Simulation summary

## HfZrMn3Ge4 (space group Fmm2)
r²SCAN results
remark: doubtful: it includes the strain energy of another functional's geometry
ΔE_mix vs. Fmmm Hf2Mn3Ge4 and Fmmm Zr2Mn3Ge4: 0.338 meV/atom